Calculated properties

Task: estimate the r2SCAN+rVV10 result for a neutral Pb vacancy (site 1 of 8) in Pb8S5Se3 [Pm] (32-atom cell, from the pure elements) (remark: doubtful: it includes the strain energy of another functional's geometry).
Answer: formation energy E$_{f}$ 2.73 eV

Task: estimate the DFT-r2SCAN result for the GaCoTi$_{2}$(110) surface [P4/mmm] (5.9 Å slab).
Answer: mean nearest-neighbour distance 2.527 Å, geometric slab thickness excluding atomic radii 4.037 Å and shortest nearest-neighbor distance 2.441 Å

Task: estimate the DFT-r2SCAN result for a neutral O vacancy (VO) (site 5 of 6) in a sheet of HBiSe$_{2}$O$_{6}$ (supercell of 30 atoms) (remark: doubtful).
Answer: ionization potential 5.01 eV

Task: estimate the DFT-r2SCAN result for a neutral Cu vacancy (VCu) in CuCo$_{2}$Ru [I-4m2] (36 atoms per supercell, pure elements as reference).
Answer: formation energy E$_{f}$ 1.58 eV

Task: estimate the HISS result for the ScKSe$_{2}$(11-20) surface [R-3m] (5.9 Å slab).
Answer: electron affinity (EA) 2.43 eV

Task: estimate the r2SCAN+rVV10 result for Pd$_{7}$Co [C2/m].
Answer: density of states N(E) averaged over approximately E$_{F}$ ± 0.4 eV 1.118 states/eV per atom, spin polarisation of the electronic states near the Fermi level -30.91 % and largest atomic spin magnetic moment 2.373 μ_B

Q: What does DFT-r2SCAN give for the (111) surface of Nb [Fd-3m] (6.6 Å film)?
A: The mean nearest-neighbour distance is 2.732 Å, the geometric slab thickness excluding atomic radii is 4.266 Å and the shortest nearest-neighbor distance is 2.630 Å.

Task: estimate the SevenNet-0 (machine-learned potential) result for Fe3In2Si3 [P-1].
Answer: enthalpy of formation -0.20 eV atom⁻¹